First-principles data

When Ga2Al4Sb3As3 (space group C2) is calculated with r2SCAN+rVV10, the volume is 25.6 Å³ per atom.

When B1 scandium monoselenide is calculated with anisotropic Eliashberg theory in PBEsol, the superconducting temperature by anisotropic Eliashberg theory is 8.4 K.

We ran r2SCAN on tetragonal LaAgOTe (space group #123) and found that its shear modulus is 29 GPa and its Young's modulus is 77 GPa.

We ran r2SCAN, with a whole hole on Ba2Hf2(O2)F10 (space group C2/m) (element: O, hole: whole) and found that its first inflection of the O K edge with a whole hole is 531.6 eV, its first peak of the O K edge with a whole hole is 532.0 eV, its cross-section at the first peak of the O K edge with a whole hole is 4.408 Mb and its tallest peak of the O K edge with a whole hole is 532.0 eV.

When tetragonal LiZn2GaO4 (space group #121) (temperature: 300) is calculated with HSE06, the lattice thermal conductivity in its best direction at 300 K by the Boltzmann equation in HSE06 is 28.74 W/(m K), the mean lattice thermal conductivity with one isotope of each element at 300 K by the Boltzmann equation in HSE06 is 26.18 W/(m K), the share of the heat-carrying phonons' scattering that is by four-phonon collisions at 300 K by the Boltzmann equation in HSE06 is 6.6 %, the free path beyond which half of the heat is carried at 300 K by the Boltzmann equation in HSE06 is 98.8 nm, the lattice thermal conductivity along a at 300 K by the Boltzmann equation in HSE06 is 22.45 W/(m K) and the lattice thermal conductivity along b at 300 K by the Boltzmann equation in HSE06 is 22.45 W/(m K).

We ran r2SCAN on monoclinic SrAlNbO5 (space group #15) and found that its shear modulus is 61 GPa and its Young's modulus is 158 GPa.

When rhombohedral Mg4Al2CN6 (space group #166) (temperature: 300) is calculated with Boltzmann equation in PET-MAD, on a structure that the potential relaxed and DFT didn't, the share of the lattice thermal conductivity that is tunnelling between modes at 300 K by the Boltzmann equation in a learned potential is 6.54 %, the share of the heat-carrying phonons' scattering that is by four-phonon collisions at 300 K by the Boltzmann equation in a learned potential is 13.3 %, the free path beyond which half of the heat is carried at 300 K by the Boltzmann equation in a learned potential is 9.4 nm, the lattice thermal conductivity along a at 300 K by the Boltzmann equation in a learned potential is 9.33 W/(m K), the lattice thermal conductivity along b at 300 K by the Boltzmann equation in a learned potential is 9.33 W/(m K) and the lattice thermal conductivity along c at 300 K by the Boltzmann equation in a learned potential is 5.20 W/(m K).

We ran r2SCAN on orthorhombic Pd4H3 (space group #65) and found that its volume is 9.6 Å³ per atom.

We ran Boltzmann equation in the hybrid HSE06 on pyrochlore yttrium pyrogermanate and found that its share of the lattice thermal conductivity that is tunnelling between modes at 300 K by the Boltzmann equation in HSE06 is 9.66 %, its ratio of the best direction's lattice thermal conductivity to the worst's at 300 K by the Boltzmann equation in HSE06 is 1.00, its lattice thermal conductivity in its worst direction at 300 K by the Boltzmann equation in HSE06 is 6.33 W/(m K), its mean width of the phonons, as a share of their frequency, at 300 K by the Boltzmann equation in HSE06 is 2.48 % and its mean lattice thermal conductivity in HSE06 at 300 K is 6.3 W/(m K).

We ran DD-r2SCANH with spin-orbit coupling on cubic Na4Zn3V3O12Cl (space group #218) and found that its excess of the least direct gap over the band gap by DD-r2SCANH is 0.00 eV.

When L12 Ni3Cu is calculated with r2SCAN, with independent particles, the film's extinction coefficient k at 193 nm is 1.91, the film's refractive index n at 193 nm is 1.18 and the thickness for an optical density of 3 at 193 nm is 58 nm.

When orthorhombic strontium orthosilicate (space group #62) is calculated with r2SCAN, the shear modulus is 39 GPa and the Young's modulus is 102 GPa.

We ran r2SCAN on Bi6IrO12 (space group R-3) and found that its density is 9.44 g/cm³, its energy above competing phases is 17 meV/atom and its cohesive energy is 4.07 eV/atom.

We ran r2SCAN on tetragonal Cu4AgBe3 (space group #123) and found that its density is 7.50 g/cm³, its energy above competing phases is 42 meV/atom, its cohesive energy is 3.77 eV/atom and its states at Fermi level is 0.25 per eV per atom.

We ran HSE06 on trigonal Mg2Si2C2O3 (space group #164) and found that its theoretical band gap is 3.07 eV.

We ran r2SCAN on triclinic KNa3Ta4Si8O28 (space group #1) and found that its bulk modulus is 41 GPa.

We ran r2SCAN+U+rVV10 on MoOF2 (space group Cmcm) and found that its net magnetic moment is 0.00 μB per atom.

When Y8P3S4 (space group C2/m) is calculated with r2SCAN, the volume is 23.0 Å³ per atom.

When triclinic Pb7Bi4Te13 (space group #2) is calculated with HSE06, the theoretical band gap is 1.02 eV.

We ran r2SCAN on cubic tungsten trioxide (space group #197) and found that its shear modulus is 31 GPa and its Young's modulus is 74 GPa.

When Tl2BaSnTe4 (space group P-421c) is calculated with r2SCAN+rVV10, the density is 6.90 g/cm³ and the cohesive energy is 3.32 eV/atom.

We ran isotropic Eliashberg theory in r2SCAN on tetragonal Fe5AlSi4 (space group #123) and found that its superconducting temperature by isotropic Eliashberg theory in r2SCAN, with any correction for spin-orbit coupling is 0.0 K.

We ran strained cells' levels (r2SCAN, without spin-orbit coupling) on sulvanite-type copper tantalum telluride (temperature: 900, bands: hse06, carriers: electrons, doping: 19) and found that its electrons' deformation potential is 2.1 eV.

When tetragonal CdZnSiTe4 (space group #82) is calculated with r2SCAN, the density is 5.20 g/cm³, the energy above competing phases is 17 meV/atom and the cohesive energy is 2.68 eV/atom.

When orthorhombic Sc2MgB6 (space group #51) is calculated with r2SCAN, the bulk modulus is 182 GPa.

When a (10-17)-oriented surface of rhombohedral MgTi(BO3)2 (space group #148) is calculated with r2SCAN, the surface energy is 1.00 J/m².

When 4H-SiC (space group P63mc) is calculated with r2SCAN+rVV10, the theoretical band gap is 2.57 eV. As measured, it has a band gap of 3.2 eV (4H, 300 K).

We ran r2SCAN with the gap of HSE06, with independent particles on tetragonal Ca4GeSi3N8 (space group #81) and found that its highest principal long-wave refractive index is 2.13 and its energy of the single oscillator that stands for its dispersion is 8.9 eV.

We ran HSE06 on trigonal TmYO2BrCl (space group #156) (remark: 4f levels left out) and found that its theoretical band gap is 4.95 eV.

When MgCu9Sn2 (space group P-4m2) is calculated with r2SCAN, the net magnetic moment is 0.00 μB per atom.

We ran HSE06 on tetragonal TiSn5O12 (space group #113) and found that its formation energy is -1.92 eV per atom.

We ran r2SCAN on Ca10Sc2N7 (space group P-3m1) and found that its theoretical band gap is 0.00 eV.